DFT results

- Sn9Si7 in Cmm2, -0.8% biaxial strain in the (001) plane: PBEsol longest Sn bond length in the first coordination shell 2.769 Å, (001) out-of-plane strain 0.736 %
- In4AlGaSe3S3 in Cm, +1% biaxial strain in the (001) plane: PBE+D3(BJ) volume 24 Å^3/atom
- Hf5ZrN6 in P-6m2, at 16 GPa: LAK DOS near E_F (about ±0.4 eV) 0.221 states/eV per atom
- Hf2ZrTiS8 in P2/m: GLLB-SC (remark: doubtful) m_e* 0.72 m_0
- alumina (Al2O3) in R3m: r2SCAN lowest ω_opt(Γ) (< 0 if imaginary) 235.3 cm-1
- V2WHf2C5 in R-3m: MACE-MPA-0 (machine-learned potential) lowest ω_opt(Γ) (< 0 if imaginary) 79.14 cm-1
- Nb2VN3 in Immm: BLYP DOS near E_F (about ±0.2 eV) 0.595 states/eV per atom, spin polarisation near the Fermi level 37.14 %, maximum atom-resolved spin moment 1.606 μ_B
- half-Heusler YbPdBi: PBEsol DOS near E_F (about ±0.2 eV) 2.206 states/eV per atom, avg. Fermi velocity v_F 1.178 10⁵ m/s
- Pd2MnPt3Ni2 in Cmmm: PET-OMat-S (machine-learned potential) heat of formation -0.1 eV atom⁻¹
- BaSrTi2O6 in P4/mmm, +1.5% biaxial strain in the (001) plane: r2SCAN (remark: doubtful) hole effective mass m_h* harmonically averaged over directions 1.144 m_0
- diamond-cubic Ge in Fd-3m: LDA shear modulus (VRH average) 48.54 GPa, isotropic Young's modulus in the Voigt–Reuss–Hill (VRH) scheme 118.7 GPa, C11 119.1 GPa, C12 47.39 GPa, C44 59.43 GPa, Poisson's ratio (Hill) 0.223 [observed: shear modulus 55.7 GPa (isotropic average), Young's modulus 137.1 GPa (diamond, single crystal, in the (111) plane), C11 124 GPa (diamond, 298 K, ultrasound), C12 48.3 GPa (single crystal, 298 K), C44 67.1 GPa (diamond structure), Poisson's ratio 0.278 (cubic)]
- In2GaAlAs4 in R3m: r²SCANh calculated band-gap energy 0.9 eV